* a free-standing (101) film of 8 cation layers cut from polar orthorhombic (Pca21) Hf0.5Zr0.5O2, polar axis c, Hf and Zr in alternate planes, at -3% biaxial strain, with 1 × (OH⁻ added on the positive face and H⁺ added on the negative face) per 35 Å² cell: r2SCAN on r2SCAN+rVV10 geometries (remark: not checked against measurements) E_surf (mean of both faces, relative to the equally strained crystal and free H2O at 0 K) 1.1 J/m2, energy relative to the bulk monoclinic (P21/c) phase without strain and free H2O at 0 K 450.2 meV per cation, total energy of the uncleaved crystal at matching strain relative to that of undeformed monoclinic bulk (space group P21/c) 145.3 meV per cation
* tantalum disilicide (P6₄22), (101̄1) face, outer planes as cut: Si/Si/Si/Si at depths of 0.0/0.6/0.7/1.3 Å: optB88-vdW//rev-vdW-DF2 (remark: not checked against measurements) E_surf (at mid-range chemical potentials) 2.1 J/m2
* slab model of the monoclinic ZrO₂ (1̄11) surface (P21/c, free-standing, 5 cation layers), -1.5% in-plane biaxial strain, unpassivated: r2SCAN on r2SCAN+rVV10 geometries (remark: not checked against measurements) E_surf (mean of both faces, relative to the equally strained crystal) 1.1 J/m2, energy relative to the unstrained bulk monoclinic (P21/c) phase 320.0 meV per cation, total energy of the uncleaved crystal at matching strain relative to that of undeformed monoclinic bulk (space group P21/c) 28.4 meV per cation, absolute difference in E_vac between the top and bottom surfaces 0.00 eV
* slab model of the monoclinic HfO₂ (011) surface (P21/c, free-standing, 8 cation layers), H₂O uptake: 1 per 37 Å² per face: PBEsol on r2SCAN+rVV10 geometries (remark: the same calculation in r2SCAN+rVV10 missed its lab check) E_surf (mean of both faces, relative to the crystal and free H2O at 0 K) 0.7 J/m2, ΔE per adsorbed H₂O with respect to the clean film (negative when adsorption is favored) -2.181 eV
* free-standing rutile (P42/mnm) TiO₂(110) slab with 4 cation layers, 2×1 slab model with a 38 Å² cross section, 1 H₂O added to each of its two faces: PBEsol on r2SCAN+rVV10 geometries (remark: the same calculation in r2SCAN+rVV10 missed its lab check) E_surf (mean of both faces, relative to the crystal and free H2O at 0 K) 0.2 J/m2, ΔE per adsorbed H₂O with respect to the clean film (negative when adsorption is favored) -0.832 eV
* scandium trialuminide, (132) face, L12 structure, unreconstructed, vicinal to (111), lowest-energy edge termination in PBEsol at midway chemical potentials, whose least coordinated atom is Sc with 6 neighbours, with 0.33 more Sc atoms per period than the crystal and its terraces would have: r2SCAN+rVV10 on rescaled PBEsol geometries (remark: not checked against measurements) E_surf (chemical potentials midway between the pure elements' limits) 1.8 J/m2